Simulation summary

compound & symmetry & system & functional & average DOS within approximately ±0.2 eV of the Fermi level [states/eV per atom] \\
\hline
LuBiTi₂O₆ & P4/mmm, No. 123 & pressurized to 4 GPa & DFT (LDA) & 0.577 \\